Within GGA-PBEsol, AlAs (F-43m) (in shear on (001) along [110], other stresses relaxed) (remark: not checked against measurements) is found to have an engineering shear strain at peak shear stress of 29.9 %. Within GGA-PBEsol, Ti₂AlN (P6₃/mmc) (MAX phase, (101̄0)[1̄21̄0] shear, other stresses relaxed) (remark: not checked against measurements) is found to have an engineering shear strain at peak shear stress of 24.5 %. Fe (Im-3m) (in shear on (123) along [11-1], other stresses relaxed) was studied in r2SCAN meta-GGA (remark: not checked against measurements; functionals differ widely for this metal), where its engineering shear strain at peak shear stress equals 17.5 %. Within RPBE, BAs (F-43m) (in shear on (110) along [001], other stresses relaxed) (remark: not checked against measurements) is found to have an engineering shear strain at peak shear stress of 23.2 %. Within RPBE, ruthenium monosilicide (Pm3̄m) (fully relaxed (112)[1̄1̄1] shear deformation) (remark: not checked against measurements; in r2SCAN an instability sets in before the peak) is found to have an engineering shear strain at peak shear stress of 21 %. Within r2SCAN meta-GGA, titanium dioxide (P4₂/mnm) (rutile-type structure, shear on (110) along [001], other stresses relaxed) (remark: not checked against measurements; in r2SCAN an instability sets in before the peak) is found to have an engineering shear strain at peak shear stress of 24.5 %. Within RPBE, Ti₂AlC (P6₃/mmc) (MAX phase, (0001)[11̄00] shear, other stresses relaxed) (remark: not checked against measurements) is found to have an engineering shear strain at peak shear stress of 11.4 %.